Computed values

Ba2Sr4C9 (001) (C2/m) was studied in the study of adsorption in HSE06+D4 (starting from r²SCAN's structures), where its E_ads(O) from HSE06+D4 equals -0.40 eV.

Hf2Al3C4 (0001) (P63/mmc) was studied in the study of adsorption in HSE06+D4 (starting from r²SCAN's structures), where its E_ads(O) from HSE06+D4 equals -1.45 eV.

Within the study of adsorption in HSE06+D4 (starting from r²SCAN's structures), InAl4 (0001) (P-3) is found to have an E_ads(O) from HSE06+D4 of 0.67 eV.

Within the study of adsorption in HSE06+D4 (starting from r²SCAN's structures), TaAg6Al2 (001) (P4/nmm) is found to have an E_ads(O) from HSE06+D4 of 1.38 eV.

Within the study of adsorption in HSE06+D4 (starting from r²SCAN's structures), Sc2Ta3Hg2C4 (0001) (R-3m) is found to have an E_ads(O) from HSE06+D4 of 1.68 eV.

V16Cd8C11 (001) (P2/m) was studied in the study of adsorption in HSE06+D4 (starting from r²SCAN's structures), where its E_ads(O) from HSE06+D4 equals 1.63 eV.

AgAl4 (0001) (R-3m) was studied in the study of adsorption in HSE06+D4 (starting from r²SCAN's structures), where its E_ads(O) from HSE06+D4 equals -2.09 eV.

Cd6ZnSb2Te4 (10-6) (C2) was studied in the study of adsorption in HSE06+D4 (starting from r²SCAN+rVV10's structures), where its E_ads(O) from HSE06+D4 equals 0.96 eV, its E_ads(S) from HSE06+D4 equals -0.67 eV and its E_ads(O) − E_ads(S) (HSE06+D4) equals 1.64 eV.

Within the study of adsorption in HSE06+D4 (starting from r²SCAN+rVV10's structures), AgZn2InTe4 (102) (I-42m) is found to have an E_ads(O) from HSE06+D4 of 1.98 eV, an E_ads(S) from HSE06+D4 of 0.54 eV and an E_ads(O) − E_ads(S) (HSE06+D4) of 1.43 eV.

The (111) surface of YPdPt2 (P4/mmm) was studied in the study of adsorption in HSE06+D4 (starting from r²SCAN's structures), where its E_ads(O) from HSE06+D4 equals 0.49 eV.

NiAg6Al2 (001) (I4/mmm) was studied in the study of adsorption in HSE06+D4 (starting from r²SCAN's structures), where its E_ads(O) from HSE06+D4 equals 1.16 eV.

Within the study of adsorption in HSE06+D4 (starting from r²SCAN's structures), Sc2InSe (10-10) (P63/mmc) is found to have an E_ads(O) from HSE06+D4 of -1.92 eV.

Within the study of adsorption in HSE06+D4 (starting from r²SCAN+rVV10's structures), the (110) surface of InAl2As3 (Cmc21) is found to have an E_ads(O) from HSE06+D4 of 0.31 eV, an E_ads(S) from HSE06+D4 of -0.18 eV and an E_ads(O) − E_ads(S) (HSE06+D4) of 0.49 eV.

Ta3V6Hg2B16 (0001) (R-3m) was studied in the study of adsorption in HSE06+D4 (starting from r²SCAN's structures), where its E_ads(O) from HSE06+D4 equals 2.42 eV.

The (001) surface of MoHgB (Imma) was studied in the study of adsorption in HSE06+D4 (starting from r²SCAN's structures), where its E_ads(O) from HSE06+D4 equals 1.72 eV.

Cu6AgAu5 (001) (C2/m) was studied in the study of adsorption in HSE06+D4 (starting from r²SCAN's structures), where its E_ads(O) from HSE06+D4 equals 1.91 eV, its OH adsorption energy (HSE06+D4) equals 0.58 eV and its oxygen adsorption energy minus OH adsorption energy from HSE06 with the D4 dispersion correction equals 1.33 eV.